Calculated properties

| Compound | System | Method | Remark | Result |
|---|---|---|---|---|
| amorphous InGaZnO4 | O atom (bonded to 3 In and 1 Zn; 2.73 Å from the defect) at an O vacancy holding two H (charge +2; as one H on metal and a hydroxyl; the missing O was bonded to 3 In; nearest metals In at 2.0 Å, In at 2.1 Å, In at 2.3 Å, Zn at 3.1 Å and In at 3.2 Å) | r2SCAN | such values missed their lab check; a learned potential made the glass | quadrupole coupling C_Q of ¹⁷O -2.15 MHz; field-gradient asymmetry η 0.83 |
| aqueous cleavage of the Si-O bond of Si(OH)2(O⁻)-OSiH3 (a cluster model of SiO2 in an alkali) by acid hydrolysis with H3O⁺ | microsolvated by 3 extra waters, 1 mol/L etchant, associative route | ωB97M-V/SMD//B3LYP-D4 | this method missed its lab check | electronic energy of the product complex relative to the separated reactants -117.4 kJ/mol |